Simulation summary

r2SCAN+rVV10 predicts that V_O at the 180° (100) DW in polar o-phase HfO2 (Pca2_1) (with the tetragonal pattern kept and the polar layers in register, charge +1, defect at (0.25, 0.75, 0.25) of the non-polar parent's cell, 3-fold O site, one defect per 51 Å² of wall) (remark: not checked against measurements; uncorrected for its images' field, which can attract the wall) has a defect energy offset between the two domains, magnitude of 0.004 eV.